HSE06 gives TaWSe4 (space group Pmma) (remark: doubtful: it includes the strain energy of another functional's geometry) an energy of formation of -0.76 eV per atom.
r²SCAN gives Ge<sub>3</sub>Ru<sub>2</sub> (space group P-4c2) an energy of formation of -0.33 eV per atom.
rVV10 predicts that BaZn2InSn (space group P4/nmm) (remark: doubtful: it includes the strain energy of another functional's geometry) has an energy of formation of -0.39 eV per atom.
HSE06+D3(BJ) gives a freestanding sheet of Pt<sub>2</sub>S<sub>4</sub>Te<sub>2</sub>V (space group C2/m) (1 layer) (remark: doubtful: it includes the strain energy of another functional's geometry) an energy of formation of -0.37 eV per atom.
PET-MAD-S 1.6 (machine-learned potential) gives CaPd4Ga2Al (space group R-3m) an energy of formation of -0.75 eV per atom.
r2SCAN+SOC predicts that BaPb<sub>6</sub>Pd<sub>2</sub>Sr (space group Amm2) (remark: doubtful: it includes the strain energy of another functional's geometry) has an energy of formation of -0.52 eV per atom.
GGA-PBEsol predicts that Nb2Rh2AsP (space group P21/m) has an energy of formation of -0.83 eV per atom.
MACE-MPA-0 (machine-learned potential) gives Ge<sub>3</sub>Sn (space group Cmcm) an energy of formation of 0.04 eV per atom.
TM gives IrMgSc<sub>2</sub> (space group P4/mmm) (remark: doubtful: it includes the strain energy of another functional's geometry) an energy of formation of -0.50 eV per atom.
r²SCAN predicts that Sc2RuGeSi (space group C2/m) has an energy of formation of -0.96 eV per atom.
rev-vdW-DF2 predicts that AgAsPbS<sub>3</sub> (space group P2<sub>1</sub>/c) (remark: doubtful: it includes the strain energy of another functional's geometry) has an energy of formation of -0.35 eV per atom.
r²SCAN gives BeHg<sub>3</sub>S<sub>3</sub>Te (space group R3m) an energy of formation of -0.37 eV per atom.